formula, space group, system, theory, result
Ga4N2PAs, P3m1, P3m1 order with 10% unlike pairs, r2SCAN, mass density 5.317 g cm⁻³; ⟨d_NN⟩ 2.103 angstrom; lattice parameter a 3.560 angstrom; length of lattice vector c 23.50 angstrom
hcp argon, P63/mmc, -, LDA, cell volume per atom 29 Å³ per atom
HfTiMoPd intermetallic, P4mm, +2.4% biaxial strain parallel to (001), GAM, cell volume per atom 18 Å³ per atom
Rb2CdGeSe4, I-4, "+1.5% shear, axes [100] and [001]", r²SCAN0, calculated lowest direct bandgap 3.391 eV